## a single Au adatom on Cu(111)
r2SCAN+rVV10 results
remark: this method missed its lab check on barriers
hopping barrier along the easiest diffusion direction: 0.063 eV

## single Cu adatom on Ru(0001) with Ti in a quarter of its top layer
DFT (PBEsol) results
remark: not checked against measurements; the added element's arrangement is assumed
hopping barrier along the easiest diffusion direction: 0.424 eV

## single Mo atom adsorbed on TiN(111) with a complete O overlayer at the bulk-continuation N sites
r2SCAN+rVV10 results
remark: this method missed its lab check on barriers; an idealized termination
hopping barrier along the easiest diffusion direction: 0.871 eV

## single Mo adatom on Ta(110) with W in a quarter of its top layer
DFT (PBEsol) results
remark: not checked against measurements; the added element's arrangement is assumed
hopping barrier along the easiest diffusion direction: 1.197 eV

## Ru/W(110) (single adatom, 3% biaxial compression)
RPBE results
remark: not checked against measurements
hopping barrier along the easiest diffusion direction: 0.843 eV

## single Sb adatom on the Mo(110) surface
DFT (PBEsol) results
remark: the same calculation in r2SCAN+rVV10 missed its lab check on barriers
hopping barrier along the easiest diffusion direction: 0.594 eV

## single C adatom on the Co(0001) surface
r2SCAN+rVV10 results
remark: this method missed its lab check on barriers
hopping barrier along the easiest diffusion direction: 0.159 eV

## a single W adatom on Ir(111)
RPBE results
remark: the same calculation in r2SCAN+rVV10 missed its lab check on barriers
hopping barrier along the easiest diffusion direction: 0.651 eV

## adsorbed Pt monomer on fully H-capped Si(111) (one H per topmost Si)
r2SCAN+rVV10 results
remark: this method missed its lab check on barriers; it lies within the top layers, so is no ordinary adatom
hopping barrier along the easiest diffusion direction: 0.866 eV